Simulation summary

We ran r²SCAN on Sc3O4 [P2_1/c] and found that its net moment is 0.00 μB per atom.
We ran r2SCAN+rVV10 on CdSn2Sb2 [I41/amd] and found that its net moment is 0.00 μB per atom.
When In2MoO5 [C2/c] is calculated with r²SCAN, the net moment is 0.00 μB per atom.
When La4Tc3O12 [R-3] is calculated with HSE06, the net moment is 0.00 μB per atom.
When LiMoAsS [R3m] is calculated with r2SCAN+rVV10, the net moment is 0.00 μB per atom.
We ran r2SCAN+rVV10 on NiHfTe4 [P2/c] and found that its net moment is 0.00 μB per atom.
We ran r2SCAN+rVV10 on OsSb2O7 [Cmmm] and found that its net moment is 0.00 μB per atom.
We ran r2SCAN+rVV10 on AgGaSnO2 [P-3] and found that its net moment is 0.00 μB per atom.
We ran r2SCAN+rVV10 on SnN2O6 [P2_1] and found that its net moment is 0.00 μB per atom.
When Sr2ON2 [I41/amd] is calculated with r²SCAN, the net moment is 0.00 μB per atom.
When K2ZnSn [Cmcm] is calculated with r²SCAN, the net moment is 0.00 μB per atom.
We ran r2SCAN+rVV10 on Mg3O2S [Pmm2] and found that its net moment is 0.00 μB per atom.
We ran r²SCAN on W3O5 [P-1] and found that its net moment is 0.00 μB per atom.
When ordered LiGa0.5Al0.5Te2 [I-4] is calculated with r2SCAN+rVV10, the net moment is 0.00 μB per atom.
We ran r2SCAN+rVV10 on TiGeNbTe4 [R3m] (remark: the magnetic order is undecided) and found that its net moment is 0.14 μB per atom.
When BaSnMoO6 [P312] is calculated with r²SCAN, the net moment is 0.00 μB per atom.
When ReMnGe2 [Pmn2_1] is calculated with r²SCAN, the net moment is 0.00 μB per atom.
We ran HSE06 on Ni2SiO5 [C2/m] (remark: the magnetic order is undecided) and found that its net moment is 0.25 μB per atom.
When Ba3Ru2P4 [I4/mmm] is calculated with r²SCAN (remark: the magnetic order is undecided), the net moment is 0.09 μB per atom.
We ran r²SCAN on Fe2Ni [Pnma] and found that its net moment is 2.11 μB per atom.
When TeSe5 [C2] is calculated with r2SCAN+rVV10, the net moment is 0.00 μB per atom.
When Ba3Ir2O9 [R-3m] is calculated with r²SCAN, the net moment is 0.00 μB per atom.
When VCuSi2 [I4/mmm] is calculated with r²SCAN, the net moment is 0.00 μB per atom.
When Ti5MoAl2 [P-4m2] is calculated with PBEsol, the net moment is 0.00 μB per atom.